HSEsol predicts that a slab cut parallel to the (001) plane of CrAl12 (approximately 8 Å thick, with Zn on the outermost Al sites) has a DOS within ~0.2 eV of E_F of 0.299 states/eV per atom and a maximum site-projected spin moment of 3.243 μ_B.